Computed values

DFT (PBEsol) run on Fe2Pt3 (Fdd2), (010) surface, 12.9 Å film (remark: doubtful: the cells may differ in a second way, such as a distortion that only some of them made, so their differences needn't come from the stated change) finished: mean distance to the nearest neighbour = 2.555 Å, distance between the film's outermost nuclei = 11.73 Å, shortest distance between two atoms = 2.508 Å